Mn4TlS8 [R-3m] / r²SCAN / density 3.67 g/cm³ / energy above competing phases 0 meV/atom / cohesive energy 3.74 eV/atom / states at Fermi level 0.42 per eV per atom
Hf4ZrN4 [I4/m] / r²SCAN+rVV10 / density 12.33 g/cm³ / energy above competing phases 45 meV/atom / cohesive energy 7.57 eV/atom / states at Fermi level 0.42 per eV per atom
In3BiTe2 [I4/mmm], O_i defect / r²SCAN / binding energy of one added O atom 1.43 eV / volume that one added O atom takes up 11.3 Å³ / change of the cell's net moment with one O atom added 0.00 μB
Ti6N [P-31m] / r²SCAN / bulk modulus 140 GPa
VNdGe3(10-10) surface [P6_3/mmc] / GGA-PBEsol / work function 4.16 eV
Ra4In6O13 [Iba2] / derived from a search for surface states (r²SCAN) / share of the crystal's semilocal gap that the face keeps 93 %
AlTaO4 [Pbcn], (110) surface / r²SCAN / surface energy 1.40 J/m2
BaPt2O6 [P-31m] / r²SCAN+rVV10 / formation energy -1.18 eV/atom
aluminum niobate [I4_1md], V_O× defect / r²SCAN / change of the net moment by a vacancy 1.59 μB
BeCd2O3(110) surface [Cmc2_1] / r²SCAN / surface energy 1.00 J/m2
fresnoite-type V3Rb2O8 / r²SCAN+U / density 3.38 g/cm³ / energy above competing phases -25 meV/atom
Ir2NiTi(212) surface [P4/mmm], no spin / r²SCAN / surface energy 2.85 J/m2
strontium orthoborate [R-3c], H_i defect / the study of a defect in HSE06 (with r²SCAN's lattice and size correction) / defect's donor level by HSE06, below the conduction-band bottom 2.63 eV / defect's acceptor level by HSE06, above the valence-band top 3.66 eV / defect's deepest level by HSE06, from the nearer band edge 2.63 eV / formation energy of interstitial H⁺ at the valence-band top, from H2 gas, by HSE06 -1.41 eV
InNa3S3(100) surface [C2/c] / r²SCAN+rVV10 / surface energy 0.41 J/m2
YPd5Sn [P4/mmm] / r²SCAN / bulk modulus 135 GPa
In4Bi2S9 [P2_1/m] / r²SCAN+rVV10 / formation energy -0.67 eV/atom